## KLiS [P6̄m2, #187]
RPA@r2SCAN results
ΔEf: -1.43 eV/atom